Simulation summary

* BaTeO$_{4}$ in P2$_{1}$/c: HSE06 hybrid DFT calculated band gap 4.23 eV